First-principles data

Crystal	System	Method	Remark	O K-edge XAS peak cross-section (1st of 4 peaks) [Mb]	O K-edge XANES peak height (absolute cross section, 2nd of 4 peaks) [Mb]	Oxygen K-edge X-ray absorption cross section at peak 3 of 4 [Mb]	O K-edge absorption cross section at the 4th of 4 peaks [Mb]
amorphous In-Zn oxide (In:Zn = 5:1)	O atom (of a hydroxyl; neighbours In at 2.22 Å (which has 5 O), In at 2.26 Å (5 O), In at 2.27 Å (6 O); H at 1.002 Å; 1.0 Å from the defect) at interstitial H (charge +1; as a hydroxyl; nearest metals In at 2.5 Å, In at 2.6 Å, In at 2.7 Å, In at 2.8 Å and Zn at 2.9 Å), 1 eV broadening, energy scale calibrated to ZnO's measured peak	r²SCAN with half a core hole	not checked against measurements; a learned potential made the glass	0.71	1.08	1.30	0.43